elpasolite CLYC (Fm3̄m, no. 225) was studied in GLLB-SC, where its mean electron effective mass equals 1.29 m_e.
4H-SiC (P63mc) (+3% uniaxial strain along [0001]) was studied in DFT (PBE), where its mean electron effective mass equals 0.35 m_e. As measured, unstrained SiC (4H, P63mc) has an electron mass of 0.4 m_e (per valley with 3 valleys, used for Richardson constant on (0001)).
Within GLLB-SC, HfGeSiN₄ (Pm, no. 6) is found to have a mean electron effective mass of 0.38 m_e.
CuIn₂AsS₂ (I4̄m2, no. 119) was studied in LAK (remark: doubtful: the gap is so narrow that the bands may be inverted), where its mean electron effective mass equals 0.07 m_e.